Task: estimate the BEEF-vdW result for cubic Sc2LiGe [#225].
Answer: enthalpy of formation -0.43 eV atom⁻¹

Task: estimate the DFT (PBE) result for Ca2Hf5O12 [P1].
Answer: enthalpy of formation -3.38 eV atom⁻¹

Task: estimate the r²SCAN+rVV10 result for triclinic Si3H3N2Cl7 [#1].
Answer: enthalpy of formation -1.14 eV atom⁻¹

Task: estimate the r²SCAN+rVV10 result for monoclinic Ti5K2O8N2 [#8].
Answer: enthalpy of formation -2.81 eV atom⁻¹